DFT results

Compound; System; Method; Remark; Result
Si(100)-(2×1), with one H on each dimer atom; "etch step (*Si)2Si(OH)2 + HF(g) → (*Si)SiF(OH)2 + *SiH (HF breaking the Si-Si back bond; once the site has reacted with 1 H2O), 1.18 nm² cell"; ωB97M-V//r2SCAN+rVV10; r2SCAN+rVV10 missed its lab check on barriers; "activation barrier (from the adsorbed state) 1.65 eV; transition-state energy (relative to the separated reactants) 1.23 eV; reverse barrier 2.60 eV"
amorphous Ta2O5 surface with an OH density of 4.7 nm⁻²; "reaction C4H12NSi* + H2 → C4H13NSi + H* at a full inhibitor layer of bis(dimethylamino)dimethylsilane (bound by SiMe2(NMe2)2 + H* → SiC4H12N* + C2H7N; 3.1 per nm²), slab cell with a surface area of 1.27 nm²"; optB88-vdW//r2SCAN+rVV10; "r2SCAN+rVV10 missed its lab check on layers' densities and losses; from a constrained structure, not a true saddle; one patch of a glass that a learned potential made; the slab has a lower form"; "activation barrier (from the adsorbed state) 2.56 eV; transition-state energy (relative to the separated reactants) 2.51 eV"
amorphous Si3N4 with 4.3 NH2 and 4.3 NH per nm², carrying the product of N-H* + Ru(C6H6)(chd) → N-Ru(C6H6)(chd·H)*; reaction Ru(C6H6)(chd·H)* + H2 → Ru(chd·H)(H2)* + C6H6 (with the co-reactant's H-H bond parted), slab cell with a surface area of 1.16 nm²; r2SCAN+rVV10; "not checked against measurements; a lower path may exist; its edge-sharing tetrahedra may be unusually reactive; one patch of a glass that a learned potential made; the precursor's own reaction is doubtful; the slab has a lower form"; "activation barrier (from the adsorbed state) 0.41 eV; transition-state energy (relative to the separated reactants) 0.29 eV"
RuAl(110) with 1.0 Cl per square nanometre adsorbed on its terrace; etch step *AlCl2 + *Cl → AlCl3(g) (the Al is an adatom, and takes Cl from the terrace), A = 1.00 nm² per surface cell; r2SCAN+rVV10; "not checked against measurements; r2SCAN+rVV10's magnetism here may be an artefact"; "activation barrier 0.21 eV; reverse barrier (from the adsorbed products) 0.10 eV; overall barrier (largest rise from any state to a later one, desorption included) 2.67 eV"
otherwise clean GaN(10-10); "reaction H2(g) + CH3* → H* + CH4(g) (exchange with a surface group; the molecule's H atom bonds to the surface group's C atom, and the rest of the molecule stays on the surface) at a surface Ga atom, a neighbouring N bears H, 1.32 nm² cell"; rev-vdW-DF2//r2SCAN+rVV10; not checked against measurements; "activation barrier (from the adsorbed state) 1.13 eV; transition-state energy (relative to the separated reactants) 1.02 eV; reverse barrier (from the adsorbed products) 0.89 eV; overall barrier (largest rise from any state to a later one, desorption included) 1.13 eV"
methylated amorphous SiO2 (a model of SiOCH), with 2.8 Si-CH3 and 1.4 OH per nm², carrying the product of O-H* + WF6 → O-WF5* + HF; reaction WF5* + H2 → WHF4* + HF, 1.45 nm² cell; r2SCAN+rVV10; "not checked against measurements; one patch of a glass that a learned potential made; the slab may have a lower form"; "activation barrier (from the adsorbed state) 1.73 eV; transition-state energy (relative to the separated reactants) 1.65 eV; reaction energy (from the separated reactants to the adsorbed products) 1.26 eV; reaction energy (from the separated reactants to the separated products) 1.68 eV; desorption energy of the gaseous product 0.42 eV"
hydroxylated ZrO2(-111) in the monoclinic phase, with 4.5 bridging OH/nm²; reaction O-H* + Ru(dmbd)(CO)3 → O-Ru(CO)3(dmbd·H)* (Ru(dmbd)(CO)3 = tricarbonyl(2,3-dimethylbutadiene)ruthenium), slab cell with a surface area of 1.33 nm²; optB88-vdW//r2SCAN+rVV10; "r2SCAN+rVV10 missed its lab check on barriers; a higher saddle may lie on the way; a lower path may exist"; "activation barrier (from the adsorbed state) 1.52 eV; transition-state energy (relative to the separated reactants) 0.53 eV"
TiN(111) + 1 ML O (next-layer N sites) + 1/3 ML H (on O); reaction O-H* + HfCl4 → O-HfCl3* + HCl, slab cell with a surface area of 0.93 nm²; RPBE//r2SCAN+rVV10; "r2SCAN+rVV10 missed its lab check on barriers; a higher saddle may lie on the way; includes a surface proton's move; other bonds change too"; activation barrier (from the adsorbed state) 0.56 eV
(100)-(2×1) Si0.5Ge0.5 with one F on each dimer atom; "etch step (*Si)SiF3 + *Ge-F → *Si + *Ge + SiF4(g) (SiF4 leaving, with a neighbour's F; once the site has reacted with 2 F2), starting bonds around one Si of the site, in Å: r(Si–F) = 1.56, 1.59 and 1.60, r(Si–Si) = 2.34, lateral cell area 1.22 nm²"; r2SCAN+rVV10; "this method missed its lab check on barriers; one random arrangement of the alloy"; "activation barrier 0.78 eV; reverse barrier (from an intermediate) 1.10 eV"
amorphous Al2O3 with 7.2 OH per nm²; reaction SiMe3(NMe2) → SiMe3* + NMe2* (SiMe3(NMe2) = (dimethylamino)trimethylsilane), 1.11 nm² cell; HSE06-D3(BJ)//r2SCAN+rVV10; "r2SCAN+rVV10 missed its lab check on barriers; one patch of a glass that a learned potential made; the slab has a lower form"; "activation barrier (from the adsorbed state) 1.39 eV; transition-state energy (relative to the separated reactants) 0.24 eV"
hydroxylated monoclinic HfO2(-111), with 2.3 terminal OH and 2.3 bridging OH per nm²; reaction O-H* + Hf(NMe2)4 → O-Hf(NMe2)3* + HNMe2 (first ligand exchange), 1.31 nm² cell; RPBE//r2SCAN+rVV10; r2SCAN+rVV10 missed its lab check on barriers; "activation barrier (from the adsorbed state) 0.05 eV; transition-state energy (relative to the separated reactants) 0.97 eV; reverse barrier (from the adsorbed products) 0.47 eV"
clean AlN(000-1) with a 2×2 Al-adatom reconstruction; "reaction SiH4(g) → SiH3* + H* (dissociative adsorption; SiH3 goes to the Al adatom and H to the N rest atom) at an adatom and the nearest rest atom (bare Al and bare N), lateral cell area of 1.00 nm²"; HSE06-D3(BJ)//r2SCAN+rVV10; "r2SCAN+rVV10 missed its lab check on barriers; a lower path may exist"; "activation barrier (from the adsorbed state) 0.15 eV; transition-state energy (relative to the separated reactants) -0.65 eV; reverse barrier 2.22 eV"
vitreous TiO2; reaction Ti-O + H2 → Ti-H + H-O of one molecule with one Ti-O bond, one representative bond of length 2.22 Å between the attacked Ti (bound to 6 O) and the departing O (bound to 4 Ti, at 101°, 109° and 141° to the bond); rev-vdW-DF2 on r2SCAN+rVV10 geometries; "barely checked against measurements; a learned potential made the glass; other bonds change too; probably about 0.2 eV too low, to judge by coupled cluster on molecules; the search is unsure in glasses with a metal; reducing the cations instead may be far more favourable"; activation barrier (from the molecule's lowest state beside the bond) 1.73 eV
W(110) with a terrace F coverage of 0.9 nm⁻²; etch step *W + *F → WF(g) (the W is an adatom, and takes F from the terrace), A = 1.13 nm² per surface cell; RPBE//r2SCAN+rVV10; "not checked against measurements; a higher saddle may lie on the way; the saddle may be that of another motion"; activation barrier 0.24 eV
clean Ge(001)-(2×1) under −3.0% biaxial strain; reaction SiH2Cl2(g) → SiHCl2* + H* (dissociative adsorption) at the two atoms of one dimer (bare Ge and bare Ge), lateral cell area of 2.41 nm²; HSE06-D3(BJ)//r2SCAN+rVV10; r2SCAN+rVV10 missed its lab check on barriers; "activation barrier (from the adsorbed state) 0.65 eV; transition-state energy (relative to the separated reactants) 0.06 eV; reverse barrier 1.97 eV; overall barrier (largest rise from any state to a later one) 0.65 eV"
otherwise clean GaAs(001)-c(4×4)α; "reaction PH3(g) + CH3* → PH2* + CH4(g) (exchange with a surface group; the molecule's H atom bonds to the surface group's C atom, and the rest of the molecule stays on the surface) at a surface Ga atom, a neighbouring As bears H, the dimer is the middle one of its block, 1.28 nm² cell"; RPBE//r2SCAN+rVV10; not checked against measurements; "activation barrier (from the adsorbed state) 1.52 eV; transition-state energy (relative to the separated reactants) 1.37 eV; reverse barrier (from the adsorbed products) 1.16 eV"
adsorbate-free InP(111)A in its (2×2) phase; "reaction Zn(C2H5)2(g) → ZnC2H5* + C2H5* (dissociative adsorption; ZnC2H5 goes to the P atom and C2H5 to the In atom) at two bonded surface atoms (bare In and bare P), lateral cell area of 1.80 nm²"; HSE06-D3(BJ)//r2SCAN+rVV10; r2SCAN+rVV10 missed its lab check on barriers; "activation barrier (from the adsorbed state) 0.11 eV; transition-state energy (relative to the separated reactants) -0.78 eV; reverse barrier 1.59 eV; overall barrier (largest rise from any state to a later one) 0.11 eV"
clean Si(001)-(2×1) under +3.0% biaxial strain; reaction 2 P (top layer) → P2(g) + a dimer vacancy (desorption of a group V dimer) at the two atoms of one dimer (bare P and bare P), lateral cell area of 2.51 nm²; RPBE//r2SCAN+rVV10; "not checked against measurements; no saddle was found"; "activation barrier (from the start of the path) 3.84 eV; overall barrier (largest rise from any state to a later one, desorption included) 4.01 eV"